First-principles data

formula, symmetry, case, method, result
HfSTe, -, "2D slab, bilayer, 180° twist, S on top of Hf", optB86b-vdW, density of states within about 0.2 eV of the Fermi level 0.226 states/eV per atom
W2S3Se, P3m1, -, GLLB-SC, hole mass (harmonic mean over directions) 0.695 m_e